An ordered monolayer of the sulfonic acid C6H6O3S (R-SO3H → RSO3* + H*, R = phenyl, H* on a surface anion) on clean rutile GeO2(110) slab (Γ = 4.2 molecules nm⁻², 3/cell) was studied in rev-vdW-DF2 (remark: not checked against measurements; sensitive to the slab's thickness; not every molecule is bonded to the surface; protons moved, so the layer isn't quite the equation's product), where its reaction energy per molecule (from the uncoated surface and the gas, negative if favourable) equals -1.96 eV and its reaction energy per area (from the uncoated surface and the gas, negative if favourable) equals -8.2 eV/nm².
Within BEEF-vdW on rev-vdW-DF2 geometries, an ordered monolayer of the alcohol C10H5F17O (R-OH → RO* + H*, R = 1H,1H,2H,2H-perfluorodecyl, H* on a surface anion) on bare monoclinic ZrO2(001) substrate (Γ = 2.48 molecules nm⁻², 2/cell) (remark: not checked against measurements; the surface may rebuild to a lower form) is found to have a reaction energy per molecule (from the uncoated surface and the gas, negative if favourable) of -2.35 eV.